Within SevenNet-0 (machine-learned potential), tetragonal Rh4CoAl5 (P4/mmm) is found to have a formation energy of -1.0 eV/atom.
orthorhombic Ba5P4 (Cmce) was studied in PBEsol, where its formation energy equals -1.1 eV/atom.
Mg2TaO3 (P-3m1) was studied in LDA, where its formation energy equals -2.7 eV/atom.
Within WC, stannite CCoTS (remark: not the ground state; doubtful: it includes the strain energy of another functional's geometry) is found to have a formation energy of -0.3 eV/atom.
Within PBEsol+D3(BJ), BaHSeI (P63mc) (remark: doubtful: it includes the strain energy of another functional's geometry) is found to have a formation energy of -1.3 eV/atom.
rhombohedral Sc8Sn4TeSe3 (R-3m) was studied in WC (remark: doubtful: it includes the strain energy of another functional's geometry), where its formation energy equals -1.1 eV/atom.
CoNiCu (P3m1) was studied in PBEsol, where its formation energy equals 0.1 eV/atom.
orthorhombic Mg3ZnSe2Te2 (Pmm2) was studied in PBEsol, where its formation energy equals -0.9 eV/atom.
tetragonal AgGa2PSe2 (I-4m2) was studied in vdW-DF-cx, where its formation energy equals -0.4 eV/atom.
Within PET-OMAD-S (machine-learned potential), orthorhombic Cs2SiAsP (Ima2) is found to have a formation energy of -0.5 eV/atom.
tetragonal Y3ZrIr2Rh2 (P4mm) was studied in r2SCAN, where its formation energy equals -0.9 eV/atom.
Within rMS-RPBEl, orthorhombic Ta2Mn2Cr3Ru (Pmmm) (remark: doubtful) is found to have a formation energy of 0.0 eV/atom.
Within PBEsol, hexagonal ErAgPb (P-62m) is found to have a formation energy of -0.4 eV/atom.
monoclinic MoTiSe3Te (Cm) was studied in r2SCAN+rVV10, where its formation energy equals -0.8 eV/atom.
V4Au (Fmmm) was studied in PET-OMat-S (machine-learned potential), where its formation energy equals 0.0 eV/atom.
TaSn2 (P6222) was studied in r2SCAN, where its formation energy equals 0.1 eV/atom.